Simulation summary

With r2SCAN with spin–orbit coupling, we obtain for valence-band holes in SnHgAg₂Te₂Se₂ [C2] (remark: The undoped crystal's own electrons and holes change the coefficient by 10 μV/K or more up to 10¹⁹ per cm³ at 300 K, up to 10¹⁹ at 600 K and up to 10²⁰ at 900 K, and the second set's often at heavier doping and lower temperature too. Those values, of which some even have their sign reversed, hang on the gap, and on giving electrons and holes the same relaxation time. r2SCAN usually makes a gap too narrow. HSE06 gives these bands a gap of 0.32 eV) a Seebeck coefficient at 900 K (doping 1e+18 per cm³) of -86 μV/K, a Seebeck coefficient at 900 K (doping 1e+19 per cm³) of -37 μV/K, a Seebeck coefficient at 900 K (doping 1e+20 per cm³) of 214 μV/K and a Seebeck coefficient at 900 K (doping 1e+21 per cm³) of 132 μV/K.